First-principles data

At the RPBE//r2SCAN+rVV10 level, a neutral Ge atom on Ga's site in H-covered GaN(000-1) surface (three-quarters of the surface atoms H-terminated, A = 1.05 nm² per cell) (remark: r2SCAN+rVV10 missed its lab check; the polar slab has an unscreened field) shows a segregation energy from layer 6 to layer 4, negative if favorable of -0.04 eV.